DFT results

La6CO2N2 (No. 12) | r²SCAN | distance between the nearest lanthanum and nitrogen atoms: 2.49 Å | distance between the nearest lanthanum and carbon atoms: 2.53 Å | distance between the nearest lanthanum and oxygen atoms: 2.63 Å
KLiMnBr4 (No. 11) | r2SCAN+U+rVV10 | distance between the nearest manganese and bromine atoms: 2.50 Å | distance between the nearest lithium and bromine atoms: 2.51 Å | distance between the nearest potassium and bromine atoms: 3.25 Å
CdZn2PBr3 (Pm) | r2SCAN+rVV10 | distance between the nearest zinc and phosphorus atoms: 2.27 Å | distance between the nearest zinc and bromine atoms: 2.42 Å | distance between the nearest cadmium and phosphorus atoms: 2.46 Å
K2AgCl4 (No. 123) | r2SCAN+rVV10 | distance between the nearest silver and chlorine atoms: 2.43 Å | distance between the nearest potassium and chlorine atoms: 3.22 Å
TbCd3 (P63/mmc) | r²SCAN | Cd–Cd nearest-neighbor distance: 3.07 Å | distance between the nearest terbium and cadmium atoms: 3.15 Å
Ba3Cr2O8 (No. 9) | r2SCAN+U | distance between the nearest chromium and oxygen atoms: 1.68 Å | distance between the nearest barium and oxygen atoms: 2.63 Å
KBaInF6 (No. 163) | r²SCAN | distance between the nearest indium and fluorine atoms: 2.08 Å | distance between the nearest barium and fluorine atoms: 2.64 Å | distance between the nearest potassium and fluorine atoms: 2.64 Å
Mn3SiN (Cmcm) | r²SCAN | distance between the nearest manganese and nitrogen atoms: 1.95 Å | distance between the nearest manganese and silicon atoms: 2.49 Å
YCo9Ge4 (I4/mcm) | r²SCAN | Co–Co nearest-neighbor distance: 2.29 Å | distance between the nearest cobalt and germanium atoms: 2.33 Å | distance between the nearest yttrium and cobalt atoms: 3.21 Å
BaAgAsS4 (No. 82) | r2SCAN+rVV10 | distance between the nearest arsenic and sulfur atoms: 2.18 Å | distance between the nearest silver and sulfur atoms: 2.50 Å | distance between the nearest barium and sulfur atoms: 3.13 Å
NaNpW2O8 (No. 82) | r2SCAN+U | distance between the nearest tungsten and oxygen atoms: 1.79 Å | distance between the nearest neptunium and oxygen atoms: 2.46 Å | distance between the nearest sodium and oxygen atoms: 2.50 Å
CrMnRh6 (No. 123) | r²SCAN | Rh–Rh nearest-neighbor distance: 2.66 Å | distance between the nearest chromium and rhodium atoms: 2.67 Å | distance between the nearest manganese and rhodium atoms: 2.68 Å
GaGeBr3 (No. 63) | r2SCAN+rVV10 | distance between the nearest germanium and bromine atoms: 2.78 Å | distance between the nearest gallium and bromine atoms: 3.04 Å
Sc4Ni13C4 (No. 65) | r²SCAN | C–C nearest-neighbor distance: 1.35 Å | distance between the nearest nickel and carbon atoms: 1.83 Å | Ni–Ni nearest-neighbor distance: 2.35 Å | distance between the nearest scandium and nickel atoms: 2.55 Å
LaY2Ir2PtZn3 (No. 38) | r²SCAN | distance between the nearest platinum and zinc atoms: 2.59 Å | distance between the nearest iridium and zinc atoms: 2.68 Å | distance between the nearest yttrium and iridium atoms: 2.91 Å | distance between the nearest lanthanum and iridium atoms: 2.94 Å
Y6SnTe3S2 (No. 12) | r2SCAN+rVV10 | distance between the nearest yttrium and sulfur atoms: 2.80 Å | distance between the nearest yttrium and tin atoms: 2.93 Å | distance between the nearest yttrium and tellurium atoms: 3.05 Å